Mg3S2Se [Immm], (100) surface, 5.6 Å film | MS-PBEl | ionization potential 4.65 eV
W3MoCr2 [P4/mmm] | HSEsol | density of states within about 0.2 eV of the Fermi level 0.313 states/eV per atom